{"formula": "Ti6VRh5", "sg": "Cmmm", "xc": "r2SCAN meta-GGA", "optical absorption per unit volume of a small spherical particle in water between 400 and 700 nm [μm²/μm³]": 14, "optical absorption per unit volume of a small spherical particle in water between 700 and 1350 nm [μm²/μm³]": 3.5}
{"formula": "BaLaAu2Zn2", "sg": "P-3m1", "xc": "r2SCAN meta-GGA", "optical absorption per unit volume of a small spherical particle in water between 400 and 700 nm [μm²/μm³]": 35, "optical absorption per unit volume of a small spherical particle in water between 700 and 1350 nm [μm²/μm³]": 4.8}
{"formula": "La4BiPSe2", "sg": "P2/m", "xc": "r2SCAN+rVV10", "optical absorption per unit volume of a small spherical particle in water between 400 and 700 nm [μm²/μm³]": 10, "optical absorption per unit volume of a small spherical particle in water between 700 and 1350 nm [μm²/μm³]": 16}
{"formula": "NiAgSb2", "sg": "P-3m1", "xc": "r2SCAN meta-GGA", "optical absorption per unit volume of a small spherical particle in water between 400 and 700 nm [μm²/μm³]": 15, "optical absorption per unit volume of a small spherical particle in water between 700 and 1350 nm [μm²/μm³]": 3.8}
{"formula": "CaMgPtSn", "sg": "Cmc21", "xc": "r2SCAN meta-GGA", "optical absorption per unit volume of a small spherical particle in water between 400 and 700 nm [μm²/μm³]": 17, "optical absorption per unit volume of a small spherical particle in water between 700 and 1350 nm [μm²/μm³]": 6.6}
{"formula": "La3MgIn2", "sg": "P-3m1", "xc": "r2SCAN meta-GGA", "optical absorption per unit volume of a small spherical particle in water between 400 and 700 nm [μm²/μm³]": 17, "optical absorption per unit volume of a small spherical particle in water between 700 and 1350 nm [μm²/μm³]": 4.3}
{"formula": "YPd5Sn", "sg": "P4/mmm", "xc": "r2SCAN meta-GGA", "optical absorption per unit volume of a small spherical particle in water between 400 and 700 nm [μm²/μm³]": 15, "optical absorption per unit volume of a small spherical particle in water between 700 and 1350 nm [μm²/μm³]": 3.6}
{"formula": "Sc5MgPt4", "sg": "P4/mmm", "xc": "r2SCAN meta-GGA", "optical absorption per unit volume of a small spherical particle in water between 400 and 700 nm [μm²/μm³]": 29, "optical absorption per unit volume of a small spherical particle in water between 700 and 1350 nm [μm²/μm³]": 6.2}
{"formula": "Rh4ZnSi2", "sg": "P4/mmm", "xc": "r2SCAN meta-GGA", "optical absorption per unit volume of a small spherical particle in water between 400 and 700 nm [μm²/μm³]": 19, "optical absorption per unit volume of a small spherical particle in water between 700 and 1350 nm [μm²/μm³]": 7.1}
{"formula": "BaZnIn2Al", "sg": "I-4m2", "xc": "r2SCAN meta-GGA", "optical absorption per unit volume of a small spherical particle in water between 400 and 700 nm [μm²/μm³]": 13, "optical absorption per unit volume of a small spherical particle in water between 700 and 1350 nm [μm²/μm³]": 6.1}
{"formula": "Mg4Pd3", "sg": "R-3", "xc": "r2SCAN meta-GGA", "optical absorption per unit volume of a small spherical particle in water between 400 and 700 nm [μm²/μm³]": 32, "optical absorption per unit volume of a small spherical particle in water between 700 and 1350 nm [μm²/μm³]": 1.5}
{"formula": "Ca4Pt3Ag", "sg": "R-3m", "xc": "r2SCAN meta-GGA", "optical absorption per unit volume of a small spherical particle in water between 400 and 700 nm [μm²/μm³]": 28, "optical absorption per unit volume of a small spherical particle in water between 700 and 1350 nm [μm²/μm³]": 4.8}